Simulation summary

Within r2SCAN+DMFT at 600 K with a fixed double counting, paramagnetic, AlSe4V2 (P21/m, No. 11) (double counting: fixed, kelvin: 600) is found to have a DMFT spectral gap in the paramagnetic state of 0.0 eV, a largest long-lived local moment along one axis in paramagnetic DMFT of 2.75 μ_B and a largest single-axis instantaneous local moment from dynamical mean-field theory of 2.94 μ_B.